Calculated properties

With r²SCAN, we obtain for LaTiNbIr₂ [I-4m2] a states at the Fermi level of 0.54 per eV per atom.
With r²SCAN, we obtain for Li₄RhO₄ [P-1] a mean spins with what they induce (Rh) of 1 μB.